Simulation summary

1. amorphous InGaZnO4 (cooled at 3 K/ps), O atom (neighbours Ga at 1.85 Å (which has 4 O), Ga at 1.90 Å (3 O), In at 2.16 Å (5 O); 2.93 Å from the defect) at an O vacancy (charge 0; the missing O was bonded to 1 In, 1 Ga and 1 Zn; nearest metals Ga at 1.6 Å, Zn at 1.6 Å, In at 1.9 Å, Ga at 3.5 Å and Ga at 3.6 Å): r2SCAN with half a core hole (remark: such values missed their lab check; a learned potential made the glass) oxygen K-edge absorption threshold shift ΔE relative to the same atom in the absence of the defect -0.59 eV, O K-edge absorption centroid shift relative to the same atom without the defect 0.01 eV
2. zircon (ZrSiO₄), zirconium vacancy (V_Zr), charge -1, spin 1/2, about C1 symmetry, nucleus: Zr with 8 O at 1.98 to 2.38 Å, 2.38 Å from the atom with the most spin: PBEsol on HSE06 geometries (remark: this charge is never the stable one; the state is in doubt) e²qQ/h (⁹¹Zr) -43.2 MHz, spin density integrated over the atom's Voronoi cell -0.009 electrons
3. TiN (100) (bare starting surface, added oxygen coverage 8.4 nm⁻²), recoil ejection of TiO4 from the surface, collective kick of the TiO₄ unit (shared ligands in) along the surface normal, outward, 1 Ti–N and 4 O–Ti bonds to the surface, Ti at −0.25 Å relative to the highest atom, 0.71 nm² cell, 0 K: DFT-r2SCAN (remark: not checked against measurements) unrelaxed binding energy of TiO₄ (cost of removal as a neutral unit, all atoms fixed) 22.12 eV
4. a single In adatom at a B step (with a triangular microfacet) of Cu(111): r2SCAN+rVV10 d(Cu)_min at the bottom of the step 2.66 Å, QTAIM charge at the foot of the step 0.34 e, absolute Hirshfeld spin magnetic moment at the base of the step 0.00 μB